Simulation summary

According to HSE06+BSE, TlPF4 [C2] has an electron–hole binding energy of the lowest direct excitonic state of 1.241 eV, an E_opt (first bright exciton) of 4.071 eV and an index of refraction n at a wavelength of 589 nm accounting for electron-hole attraction of 1.861.
At the HSE06+BSE level, HfMgSiO5 [Cc] (lattice fixed to that of MgTiSiO5) shows an electron–hole binding energy of the lowest direct excitonic state of 0.820 eV and an index of refraction n at a wavelength of 589 nm accounting for electron-hole attraction of 1.898.
At the HSE06+BSE level, HfTi2Sr3O9 [P-3m1] shows an electron–hole binding energy of the lowest direct excitonic state of 0.623 eV, an E_opt (first bright exciton) of 3.509 eV and an index of refraction n at a wavelength of 589 nm accounting for electron-hole attraction of 2.283.
At the HSE06+BSE level, TaRb2FrO4 [I-42m] (+2% equibiaxial strain in (001)) shows an electron–hole binding energy of the lowest direct excitonic state of 0.751 eV and an index of refraction n at a wavelength of 589 nm accounting for electron-hole attraction of 1.778.
According to HSE06+BSE, AgKF2 [P63/mmc] (-1.5% equibiaxial strain in (11-20)) has an electron–hole binding energy of the lowest direct excitonic state of 1.732 eV.
At the HSE06+BSE level, VYO4 [I41/amd] ([001] axis strained uniaxially by +1.5%) shows an electron–hole binding energy of the lowest direct excitonic state of 1.075 eV, an E_opt (first bright exciton) of 3.846 eV and an index of refraction n at a wavelength of 589 nm accounting for electron-hole attraction of 2.123. As measured, unstrained VYO4 (zircon type, I41/amd) has a refractive index of 1.98 (at 589 nm, synthetic).
At the HSE06+BSE level, TlScF6 [R-3] (+1.2% uniaxial strain along [0001]) shows an electron–hole binding energy of the lowest direct excitonic state of 1.851 eV, an E_opt (first bright exciton) of 4.487 eV and an index of refraction n at a wavelength of 589 nm accounting for electron-hole attraction of 1.687.
According to HSE06+BSE, Kr [Pm-3n] (P = 1.5 GPa) has an electron–hole binding energy of the lowest direct excitonic state of 1.389 eV, an E_opt (first bright exciton) of 7.038 eV and an index of refraction n at a wavelength of 589 nm accounting for electron-hole attraction of 1.579. As measured, Kr (solid, Fm-3m) at ambient pressure has an exciton binding energy of 1.5 eV (single crystal, n=1 Frenkel exciton) and a refractive index of 1.346 (at 546.1 nm, solid at the triple point).